| Crystal | Symmetry | Case | Theory | Remark | Result |
|---|---|---|---|---|---|
| dried a-SiO2 with strained, exposed Si atoms and 1.4 free OH groups per nm² | - | C atom (in C4F6; bonded to 2 F and C) of reacted hexafluorobutadiene (inserted into a surface Si-O bond), adsorbed at a surface density of 0.69 × 10¹⁴ per cm² | HSE06 ΔSCF on r²SCAN+rVV10 geometries | not checked against measurements; one small patch, and a learned potential made the glass; the surface is metastable, as it has a lower form; other products may be lower | BE(C 1s) − BE(C 1s, C bonded to 2 F and C in C4F6 gas) -0.63 eV |
| orthorhombic Pca2_1 HfO2 with Al and Si on 6.25% and 3.12% of the cation sites and compensating V_O on 1.56% of the O sites | - | no applied stress, random alloy modelled by one Hf29Al2SiO63 SQS, single-domain, axis convention: 1 the longest axis, 3 parallel to P on the fluorite-referenced branch | DFT-r2SCAN | not checked against measurements | piezoelectric stress coefficient e33 -1.62 C/m2; piezoelectric stress coefficient e31 -2.16 C/m2; piezoelectric stress coefficient e32 -1.49 C/m2; piezoelectric stress coefficient e15 -0.51 C/m2; piezoelectric stress coefficient e24 0.86 C/m2 |
| Si on C's site near the interface of SiO2 on the polar faces of 4H-SiC | - | 6.4 Å into the 4H-SiC from interface 1, the Si face, (0001), of 4H-SiC against SiO2, at a site bonded to 4 Si | DFT-HSE06 | one site in one model | spin-only total magnetic moment of the supercell, charge state +2 0.00 μ_B; minimum bond length at the Si atom (Si–Si bond), charge state +2 2.175 Å; atomic charge of Si in the intrinsic atomic orbital basis, charge state +2 -0.01 e |
| amorphous In-Ga-Zn oxide (In:Ga:Zn = 1:4:1) | - | O atom (bonded to 1 In, 1 Ga and 1 Zn; 3.22 Å from the defect) at an O vacancy (charge 0; the missing O was bonded to 3 Ga; nearest metals Ga at 1.6 Å, Ga at 1.7 Å, Ga at 2.4 Å, Ga at 2.8 Å and Ga at 3.2 Å) | DFT-r2SCAN | such values missed their lab check; a learned potential made the glass | NQCC C_Q for ¹⁷O 5.29 MHz; η (EFG) 0.59 |
| the aqueous cleavage of the Si-Ge bond of SiH(GeH3)(SiH3)-GeH3 (a cluster model of SiGe) by HF2⁻ | - | 3 further explicit waters, etchant at 1 mol/L, associative path | ωB97M-V/C-PCM//B3LYP-D4 | this method missed its lab check; the change with temperature is unreliable; ωB97M-V's barriers for Ge and SiGe are far above those from measured etch rates | lg(k/s⁻¹) per bond from Eyring theory at 80 °C and c(etchant) = 1 mol/L -3.9 |
| tetragonal (P42/nmc) phase of ZrO2 doped with Yb on 6.25% of cation sites, with 1.56% of the O sites vacant for charge compensation | - | fully relaxed Zr30Yb2O63 supercell, one special quasi-random structure | DFT-r2SCAN | the same calculation in r2SCAN+rVV10 missed its lab check | relative energy with respect to the ferroelectric Pca2_1 phase 5.9 meV per formula unit |
| bare molybdenum(110) | - | reaction SiH2(NEt2)2 → SiH(NEt2)2* + H* (SiH2(NEt2)2 = bis(diethylamino)silane) at a full inhibitor layer of butanethiol (bound by BuSH → C4H9S* + ½ H2; 5.9 per nm²), 1.54 nm² slab cell, gas phase at 10 Pa | transition-state theory on r²SCAN+rVV10 | not checked against measurements; a surface atom is drawn up, over an unknown barrier; from a constrained structure, not a true saddle; with estimated vibrations | log10 A (s⁻¹), reaction from the adsorbed state, 250 °C 11.7; log10 of the rate constant from the adsorbed state in s⁻¹ at 250 °C -50.2 |
| In-Ga-Zn oxide (amorphous, 2:2:1 metal atomic ratio) | - | O atom (bonded to 3 In; to 4 In without the defect; 3.34 Å from the defect) at interstitial H (charge -1; as a hydroxyl; nearest metals In at 2.5 Å, In at 2.7 Å, Ga at 2.8 Å, In at 2.8 Å and In at 2.9 Å) | DFT-r2SCAN | such values missed their lab check; a learned potential made the glass; metals trap two of the electrons, and in HSE06 such forms are almost never as stable as charge +1 | NQCC C_Q for ¹⁷O 5.07 MHz; η (EFG) 0.48 |
| H3O⁺-assisted hydrolytic cleavage of the Si–O linkage of Si(OH)3-OGe(OH)3 (a molecular model of SiGe oxide) in water | - | 3 additional explicit water molecules, 1 M etchant, associative mechanism | r²SCAN-D4/SMD//B3LYP-D4 | this method missed its lab check; probably too high, as the hydronium must stay beside the bond | G(reactant complex) − G(separated reactants) at 25 °C 15.3 kJ mol⁻¹; Gibbs free energy of the first transition state (Si-O bond formation and H transfer) relative to the separated reactants at 25 °C 72.6 kJ mol⁻¹; G_rel of the 1st intermediate (adduct, T = 25 °C, referenced to separated reactants) 72.9 kJ mol⁻¹; Gibbs free energy of the second intermediate (adduct) relative to the separated reactants at 25 °C 79.5 kJ mol⁻¹; ΔGPC relative to isolated reactants (T = 25 °C) 31.4 kJ mol⁻¹ |
| scandium trialuminide | Pm-3m, no. 221 | freestanding 1.89-nm-thick (111)-oriented thin film, slab of 8 atomic layers, ordered F adlayer (3.5 atoms/nm²) on the top surface, 300 K, transport along [1-21] | PBEsol on rescaled r²SCAN geometries | not checked against measurements | conductance per unit width in the ballistic limit (Fermi energy shifted by -0.2 eV) 8.75 G₀/nm; conductance per unit width in the ballistic limit (Fermi energy shifted by -0.1 eV) 7.96 G₀/nm; conductance per unit width in the ballistic limit (Fermi energy shifted by +0.1 eV) 8.27 G₀/nm; conductance per unit width in the ballistic limit (Fermi energy shifted by +0.2 eV) 8.37 G₀/nm |
| titanium monoaluminide | P4/mmm, no. 123 | L10 structure, in tension along [001], other stresses relaxed | DFT-r2SCAN | past the first instability in r2SCAN | ε_trans (⊥ load, ⊥ [100]) at ε_axial = +35% -5.4 %; ε_trans (⊥ load, ⊥ [100]) at ε_axial = +37.5% -5.5 %; ε_trans (⊥ load, ⊥ [100]) at ε_axial = +40% -5.6 %; ε_trans (⊥ load, ⊥ [100]) at ε_axial = +42.5% -5.7 %; ε_trans (⊥ load, ⊥ [100]) at ε_axial = +45% -5.8 % |
| 4H-SiC | P63mc | Ag on Si's site, on the 2b site with 4 C neighbours at a mean 1.89 Å, with the pure elements as reservoirs | r²SCAN with HSE06 band edges | not converged with the cell's size; not checked against measurements | E_form (EF at midgap) 6.78 eV; lowest-formation-energy charge state at midgap 0.00 e |
| oxygen vacancy near the a-Al2O3/a-InGa3Zn2O8 interface | - | 2.4 Å from interface 1 in a-InGa3Zn2O8, coordinated by 2 Ga and 2 Zn | DFT-HSE06 | one site in one model | spin-only total magnetic moment of the supercell, charge state +2 0.00 μ_B; min. Ga-Zn distance across vacancy (charge state +2) 3.17 Å |
| isolated system of one neutral neon atom and one neutral xenon atom | - | pair energy minus the sum of the isolated-atom energies, lowest state found | scalar-relativistic Hartree-Fock | the same calculation in r2SCAN missed its lab check on noble gases' repulsion below 80 eV | E_int at R = 0.2 Å 9638.5 eV; E_int at R = 0.25 Å 5945.8 eV; E_int at R = 0.3 Å 3950.7 eV; E_int at R = 0.35 Å 2763.4 eV; E_int at R = 0.4 Å 1971.7 eV; E_int at R = 0.45 Å 1427.9 eV |
| Mg-Zr codoped zincblende AlN with 12.5% and 12.5% of the cations replaced, respectively | - | fully relaxed Al36Mg6Zr6N48 supercell, one special quasi-random structure | DFT-PBEsol | not checked against measurements | total energy relative to the wurtzite structure 52.0 meV per formula unit |
| amorphous Al2O3 on amorphous SiO2 | - | O atom (bonded to 3 Al at 1.72 to 1.96 Å; 3.1 Å from the defect's centre; 5.2 Å into the amorphous Al2O3 from the interface) at an O vacancy (charge -2; 4.4 Å into the amorphous Al2O3 from the interface) in a stack | DFT-HSE06 | one small model of the interface; includes a wider rearrangement of the stack | q_O (IAO, ground state) -0.90 e |